{"formula": "C22H26Br2CuN2O4", "sg": "P-1", "xc": "r²SCAN+rVV10", "magnitude of e²qQ/h at the Cu site [MHz]": 24.0, "highest NQR transition frequency for Cu [MHz]": 13.1, "bromine electric field gradient (Vzz) [×10²¹ V/m²]": 71.5, "asymmetry parameter of the electric field gradient at Br": 0.11, "magnitude of e²qQ/h at the Br site [MHz]": 534, "highest NQR transition frequency for Br [MHz]": 267}
{"formula": "BaScBi3", "sg": "Pbcm", "xc": "r²SCAN+rVV10", "density of states at the Fermi level [per eV per atom]": 0.51}
{"formula": "monoclinic Hf2NbN3", "sg": "No. 12", "xc": "r2SCAN", "theoretical band-gap energy [eV]": 0.0}
{"formula": "orthorhombic K2GeP2", "sg": "No. 72", "xc": "r²SCAN+rVV10", "V/N [A^3/atom]": 28}
{"formula": "tetragonal BaPdGa2Ge", "sg": "No. 107", "xc": "r2SCAN", "density of states at the Fermi level [per eV per atom]": 0.40}
{"formula": "monoclinic Na2CrBr4", "sg": "No. 12", "xc": "r²SCAN+U+rVV10", "E_above_hull [meV atom⁻¹]": 16, "volumetric mass density [g/cm3]": 3.59}
{"formula": "Ba2YBiO6", "sg": "R-3", "xc": "r2SCAN", "electron eff. mass (ab plane) [m0]": 0.55, "electron effective mass along c [m0]": 0.57}
{"formula": "Bi2ZnVO6", "sg": "P4mm", "xc": "r²SCAN+U", "average partial charge on bismuth by Bader partitioning [e]": 1.94, "average partial charge on zinc by Bader partitioning [e]": 1.34, "average partial charge on vanadium by Bader partitioning [e]": 2.12, "average partial charge on oxygen by Bader partitioning [e]": -1.22}